Calculated properties

* third intermediate in the aqueous cleavage of the Si-P bond of SiF3-PH2 (a cluster model of phosphorus-doped silicon) by HF, 3 further explicit waters, etchant at 1 mol/L, associative path; at this point: adduct: B3LYP-D4/C-PCM length of the Si–P bond to the leaving group 2.566 angstrom, new-bond length d(Si–O) 1.822 angstrom, angle of the new bond relative to the bond to the leaving group 87 deg